crystal, space group, system, functional, result
AlSc4N3, "Pmmn, No. 59", -, r2SCAN, density 3.83 g/cm3; E_compound − E_competing phases 33 meV/atom; atomization energy per atom 5.99 eV atom⁻¹; density of states at the Fermi level 0.24 per eV per atom
Ga5Pd3La2, "Ibam, No. 72", -, r2SCAN, density 8.04 g/cm3; E_compound − E_competing phases -12 meV/atom; atomization energy per atom 4.29 eV atom⁻¹; density of states at the Fermi level 0.55 per eV per atom
RuMgBaLiSi, "P4/nmm, No. 129", -, r2SCAN, rigidity modulus 24 GPa; elastic modulus 61 GPa
ZnSiO4H2, "C2, No. 5", -, HSE06, calculated bandgap 5.52 eV
KNa2AuO2, Pnnm, (001) surface, r2SCAN, surface energy γ 0.60 J/m2
Ir2AgP2Cl, P4mm, -, r2SCAN, density 7.05 g/cm3; E_compound − E_competing phases 150 meV/atom; atomization energy per atom 4.70 eV atom⁻¹; density of states at the Fermi level 0.18 per eV per atom
Pt3Ni2Nb2Ta2, "Cmmm, No. 65", -, r2SCAN, atomic volume 15.0 Å³ per atom
SnCuNaTe2, "Pnma, No. 62", (100)-oriented surface, r²SCAN+rVV10, surface energy γ 0.29 J/m2
MgAs2O6, "P-31m, No. 162", (10-12)-oriented surface, r2SCAN, ionization energy 7.72 eV
Na3HI2, "C2/c, No. 15", -, DD-r²SCANH with spin-orbit coupling, calculated bandgap 6.49 eV
OsBa2LiO6, "Fm-3m, No. 225", -, HSE06, calculated bandgap 1.06 eV
Sc12Co2OsSi2Sb, Immm, -, r2SCAN, "largest atom-resolved magnetic moment 0.58 μ_B; μ_0M_s 0.00 T; lowest energy among non-FM spin configurations, referenced to FM -4.9 meV per magnetic atom"
BaSi2O2N2, "Pbcn, No. 60", -, r2SCAN, formation energy -2.29 eV atom⁻¹
Ni9Ge4B2, "I-42m, No. 121", -, r2SCAN, formation energy -0.28 eV atom⁻¹
TcNiSi14N32, "P-1, No. 2", -, r2SCAN, density 4.61 g/cm3; E_compound − E_competing phases 417 meV/atom; atomization energy per atom 5.25 eV atom⁻¹
Li2Mg(CO3)2·2H2O, "P21/c, No. 14", -, r²SCAN+rVV10, formation energy -1.73 eV atom⁻¹